Computed values

crystal; theory; remark; harmonic heat capacity (100 K) [J/(g K)]; harmonic heat capacity (150 K) [J/(g K)]; harmonic heat capacity (200 K) [J/(g K)]; harmonic heat capacity (250 K) [J/(g K)]; harmonic heat capacity (300 K) [J/(g K)]; harmonic heat capacity (400 K) [J/(g K)]
amorphous 76ZrO₂·12HfO₂·12TiO₂; r²SCAN+rVV10; a learned potential made the glass; 0.166; 0.264; 0.341; 0.398; 0.439; 0.490
amorphous Zr₀.₉₅La₀.₀₅O₁.₄₃₆N₀.₃₅₉; r²SCAN+rVV10; a learned potential made the glass; 0.171; 0.268; 0.343; 0.398; 0.438; 0.487
amorphous 88TiO₂·12MgO; r²SCAN+rVV10; a learned potential made the glass; 0.242; 0.401; 0.528; 0.624; 0.695; 0.787
amorphous 70.1ZrO₂·29.9La₂O₃; r²SCAN+rVV10; a learned potential made the glass; 0.176; 0.260; 0.320; 0.363; 0.392; 0.428